First-principles data

According to DFT (r2SCAN), Nb14WIn (#123) has an ε2^inter(3 eV) of 18 and an ε2^inter(5 eV) of 17.

At the DFT (r2SCAN) level, Ti2RhIr (#63) shows an ε2^inter(0.5 eV) of 39, an ε2^inter(0.75 eV) of 44, an ε2^inter(1 eV) of 38, an ε2^inter(1.25 eV) of 34, an ε2^inter(1.5 eV) of 36 and an ε2^inter(2 eV) of 24.

At the DFT (r2SCAN) level, Ni5Pd2Pt5 (#12) shows a μ_0M_s of 0.51 T and a spin polarisation P(EF) of -62 %.

According to DFT (r2SCAN), CaAgAs (#186) has an electric field gradient Vzz at As of -5.64 ×10²¹ V/m², a quadrupole asymmetry parameter for arsenic of 0.00, an As quadrupolar coupling constant CQ (absolute value) of 42.4 MHz and a highest-frequency As NQR line of 21.2 MHz.

At the DFT (r2SCAN) level, TiP2O7 (P21/c) shows a formation enthalpy of -2.7 eV/atom.

According to DFT (r2SCAN), Sc4Rh2AgIn (#166) has a bulk modulus B of 112 GPa.

At the DFT (r2SCAN) level, MgPd2ZnAl2 (P-3m1) shows a formation enthalpy of -0.6 eV/atom.

According to DFT (r2SCAN), Cu3Ni3Te8 (#166) has a magnitude of the spin contribution to the nickel magnetic moment in the presence of SOC of 0.38 μB and a total spin magnetic moment with spin-orbit coupling of 1.41 μB per formula unit.

At the r2SCAN+rVV10 level, Ca2SnI6 (#162) shows a 5s orbital population per Sn atom (occupied states) of 2.0, a mean energy of the filled tin 5s states measured from the valence band edge of -5.35 eV, a 5p orbital population per Sn atom (occupied states) of 1.7, a 5p orbital population per I atom (occupied states) of 5.5 and a mean energy of the filled iodine 5p states measured from the valence band edge of -2.06 eV.

At the DFT (r2SCAN) level, La2FeAgC (#123) shows a 5d orbital population per La atom (occupied states) of 2.2, an occupied La 5d band center relative to the Fermi level of -2.03 eV, a 4f orbital population per La atom (occupied states) of 0.2, an occupied La 4f band center relative to the Fermi level of -1.81 eV, a 3d orbital population per Fe atom (occupied states) of 6.6 and an occupied Fe 3d band center relative to the Fermi level of -2.27 eV.

At the DFT (r2SCAN) level, TaMoZn4 (#216) shows an intensity reflection coefficient at 450 nm of 53 %, an intensity reflection coefficient at 550 nm of 53 %, an intensity reflection coefficient at 633 nm of 50 % and an intensity reflection coefficient at 650 nm of 50 %.

According to DFT (r2SCAN), ordered Hf0.5Zr1.5SnC (#156) has an unscreened free-electron (Drude) plasma energy of 4.82 eV, a lowest bare plasma energy over all polarisations of 3.22 eV, a ħω of the lowest plasmon of 16.95 eV, a solar absorptance at zero transmittance of 46 %, a daylight transmission at 10 nm thickness of 27 % and a hyperbolic spectral bandwidth Δ(ħω) of 0.00 eV.